Simulation summary

| Compound | Space group | System | Functional | Remark | Result |
|---|---|---|---|---|---|
| TiNi2Cu | Pmmn | (001) top surface, current along [100], single crystal with fully diffuse surfaces, with the a axis shorter than b | r2SCAN + a Boltzmann size-effect model | not checked against measurements; its bulk resistivity comes from a calculation that missed its lab check | 295 K resistivity of a 5 nm-thick film 16.7 μΩ·cm; 295 K resistivity of a 10 nm-thick film 13.4 μΩ·cm; 295 K resistivity of a 20 nm-thick film 11.8 μΩ·cm |
| intermetallic Li2PdGa | F-43m, #216 | (001) single crystal, transport along [110], fully diffuse surface scattering (p = 0) | r2SCAN + a Boltzmann size-effect model | not checked against measurements; its bulk resistivity comes from a calculation that missed its lab check | 295 K resistivity of a 5 nm-thick film 18.1 μΩ·cm; 295 K resistivity of a 10 nm-thick film 13.4 μΩ·cm; 295 K resistivity of a 20 nm-thick film 10.9 μΩ·cm |
| purple plague (AuAl2) | - | (110) single crystal, transport along [1-10], fully diffuse surface scattering (p = 0) | r2SCAN + a Boltzmann size-effect model | not checked against measurements; its bulk resistivity comes from a calculation that missed its lab check | 295 K resistivity of a 5 nm-thick film 12.0 μΩ·cm; 295 K resistivity of a 10 nm-thick film 9.43 μΩ·cm; 295 K resistivity of a 20 nm-thick film 7.80 μΩ·cm |
| MgAg2In | Fm-3m | (111) top surface, current along [10-1], single crystal with fully diffuse surfaces | r2SCAN + a Boltzmann size-effect model | not checked against measurements; its bulk resistivity comes from a calculation that missed its lab check; the lattice has imaginary phonons at 295 K in one or more functionals | 295 K resistivity of a 5 nm-thick film 19.1 μΩ·cm; 295 K resistivity of a 10 nm-thick film 12.8 μΩ·cm; 295 K resistivity of a 20 nm-thick film 9.32 μΩ·cm |
| V3B4 (vanadium boride) | Immm, #71 | (111) single crystal, in-plane transport perpendicular to [1-10], fully diffuse surface scattering (p = 0) | r2SCAN + a Boltzmann size-effect model | not checked against measurements; its bulk resistivity comes from a calculation that missed its lab check | 295 K resistivity of a 5 nm-thick film 19.4 μΩ·cm; 295 K resistivity of a 10 nm-thick film 15.1 μΩ·cm; 295 K resistivity of a 20 nm-thick film 12.7 μΩ·cm |
| MgCu4In | F-43m | averaged over orientations, single crystal with fully diffuse surfaces | RPBE + a Boltzmann size-effect model | not checked against measurements; its bulk resistivity comes from a calculation that missed its lab check | 295 K resistivity of a 5 nm-thick film 18.5 μΩ·cm; 295 K resistivity of a 10 nm-thick film 14.2 μΩ·cm; 295 K resistivity of a 20 nm-thick film 12.0 μΩ·cm; 295 K resistivity of a 50 nm-thick film 10.7 μΩ·cm |
| CsCl-type ScRu | - | (001) single crystal, transport along [100], fully diffuse surface scattering (p = 0) | r2SCAN + a Boltzmann size-effect model | not checked against measurements; its bulk resistivity comes from a calculation that missed its lab check | 295 K resistivity of a 5 nm-thick film 10.2 μΩ·cm; 295 K resistivity of a 10 nm-thick film 8.54 μΩ·cm; 295 K resistivity of a 20 nm-thick film 7.62 μΩ·cm |
| Ni2B (dinickel boride) | I4/mcm, #140 | (001) single crystal, in-plane transport perpendicular to [100], fully diffuse surface scattering (p = 0) | r2SCAN + a Boltzmann size-effect model | not checked against measurements; its bulk resistivity comes from a calculation that missed its lab check | 295 K resistivity of a 5 nm-thick film 15.9 μΩ·cm; 295 K resistivity of a 10 nm-thick film 13.2 μΩ·cm; 295 K resistivity of a 20 nm-thick film 11.4 μΩ·cm |
| ScNi2Si2 (scandium nickel silicide) | I4/mmm, #139 | (001) single crystal, transport along [100], fully diffuse surface scattering (p = 0) | r2SCAN + a Boltzmann size-effect model | not checked against measurements; its bulk resistivity comes from a calculation that missed its lab check | 295 K resistivity of a 5 nm-thick film 32.6 μΩ·cm; 295 K resistivity of a 10 nm-thick film 27.0 μΩ·cm; 295 K resistivity of a 20 nm-thick film 23.9 μΩ·cm |
| intermetallic Ag2ScAl | Fm-3m, #225 | (001) single crystal, in-plane transport perpendicular to [110], fully diffuse surface scattering (p = 0) | r2SCAN + a Boltzmann size-effect model | not checked against measurements; its bulk resistivity comes from a calculation that missed its lab check | 295 K resistivity of a 5 nm-thick film 27.0 μΩ·cm; 295 K resistivity of a 10 nm-thick film 22.2 μΩ·cm; 295 K resistivity of a 20 nm-thick film 19.7 μΩ·cm |
| intermetallic Pd2In3 | P-3m1, #164 | (11-20) single crystal, in-plane transport perpendicular to [0001], fully diffuse surface scattering (p = 0) | r2SCAN + a Boltzmann size-effect model | not checked against measurements; its bulk resistivity comes from a calculation that missed its lab check | 295 K resistivity of a 5 nm-thick film 16.7 μΩ·cm; 295 K resistivity of a 10 nm-thick film 12.8 μΩ·cm; 295 K resistivity of a 20 nm-thick film 10.5 μΩ·cm |
| TiSi2-type titanium digermanide | - | top surface (011), transport along [100], monocrystalline, completely diffuse boundary scattering, a shortest and c longest lattice parameter | r2SCAN + a Boltzmann size-effect model | not checked against measurements; its bulk resistivity comes from a calculation that missed its lab check | 295 K resistivity of a 5 nm-thick film 25.8 μΩ·cm; 295 K resistivity of a 10 nm-thick film 19.5 μΩ·cm; 295 K resistivity of a 20 nm-thick film 16.1 μΩ·cm |
| Heusler LiAg2In | Fm-3m | averaged over orientations, single crystal with fully diffuse surfaces | r2SCAN + spin-orbit coupling + a Boltzmann size-effect model | not checked against measurements; its bulk resistivity comes from a calculation that missed its lab check | 295 K resistivity of a 5 nm-thick film 16.3 μΩ·cm; 295 K resistivity of a 10 nm-thick film 12.1 μΩ·cm; 295 K resistivity of a 20 nm-thick film 9.74 μΩ·cm; 295 K resistivity of a 50 nm-thick film 8.33 μΩ·cm |
| B19 WIr | Pmma | (101) top surface, current in that plane and perpendicular to [010], single crystal with fully diffuse surfaces | r2SCAN + a Boltzmann size-effect model | not checked against measurements; its bulk resistivity comes from a calculation that missed its lab check | 295 K resistivity of a 5 nm-thick film 21.5 μΩ·cm; 295 K resistivity of a 10 nm-thick film 16.6 μΩ·cm; 295 K resistivity of a 20 nm-thick film 14.0 μΩ·cm |
| 2H Cu3Al martensite | - | orientation-averaged, single crystal, fully diffuse surfaces, a < b | r2SCAN + a Boltzmann size-effect model | not checked against measurements; its bulk resistivity comes from a calculation that missed its lab check | 295 K resistivity of a 5 nm-thick film 11.8 μΩ·cm; 295 K resistivity of a 10 nm-thick film 8.45 μΩ·cm; 295 K resistivity of a 20 nm-thick film 6.55 μΩ·cm; 295 K resistivity of a 50 nm-thick film 5.33 μΩ·cm |
| intermetallic Nb3Be2 | P4/mbm, #127 | (100) single crystal, in-plane transport perpendicular to [001], fully diffuse surface scattering (p = 0) | r2SCAN + a Boltzmann size-effect model | not checked against measurements; its bulk resistivity comes from a calculation that missed its lab check | 295 K resistivity of a 5 nm-thick film 60.9 μΩ·cm; 295 K resistivity of a 10 nm-thick film 54.1 μΩ·cm; 295 K resistivity of a 20 nm-thick film 50.9 μΩ·cm |